| Formula | Space group | Method | Isotropic aggregate VS [km s⁻¹] | Debye temperature (elastic) [K] |
|---|---|---|---|---|
| PtCu4Ni2 | P-1 | EAM (force field) | 2.406 | 355.6 |